[r2SCAN] diffusion of the Al self-interstitial along the coincidence interface of Al3Sc(111) with N-terminated TiN(111), matched at 1:4 surface cells, rotated by 0°, TiN strained by -3.4% and -3.4% (remark: this method missed its lab check; an idealized interface): energy change on moving the defect from bulk Al₃Sc to the boundary (negative if energetically favourable) = -0.60 eV
[r2SCAN] diffusion of the Al vacancy along the coincidence interface of Al3Sc(111) with Ti(0001), matched at 1:4 surface cells, rotated by 0°, Ti strained by -1.6% and -1.6% (remark: this method missed its lab check; an idealized interface): energy change on moving the defect from bulk Al₃Sc to the boundary (negative if energetically favourable) = 0.27 eV
[r2SCAN+rVV10] diffusion of the Al vacancy along the coincidence interface of Al3Sc(111) with two sheets of graphene, matched at 3:16 surface cells, rotated by 30°, graphene strained by 1.8% and 1.8% (remark: the same calculation in r2SCAN missed its lab check; an idealized interface): energy change on moving the defect from bulk Al₃Sc to the boundary (negative if energetically favourable) = -0.31 eV
[r2SCAN] diffusion of the Sc self-interstitial along the coincidence interface of Al3Sc(111) with N-terminated WC-type TaN(0001), matched at 1:4 surface cells, rotated by 0°, TaN strained by -1.6% and -1.6% (remark: this method missed its lab check; an idealized interface; the defect's lowest form includes an antisite, and might come apart; the defect probably lies lower away from the interface): energy change on moving the defect from bulk Al₃Sc to the boundary (negative if energetically favourable) = -2.06 eV
[PBEsol] diffusion of the pair of substitutional S and a vacancy on Al sites along the Σ5 (310)[001] symmetric tilt grain boundary in L12 Al3Sc (remark: not checked against measurements): energy change on moving the defect from bulk Al₃Sc to the boundary (negative if energetically favourable) = -2.35 eV
[r2SCAN] diffusion of the Sc vacancy along the coincidence interface of Al3Sc(111) with O-terminated α-quartz SiO2(0001), matched at 3:4 surface cells, rotated by 30°, SiO2 strained by 1.7% and 1.7% (remark: this method missed its lab check; an idealized interface; a lower structure may exist): energy change on moving the defect from bulk Al₃Sc to the boundary (negative if energetically favourable) = -1.27 eV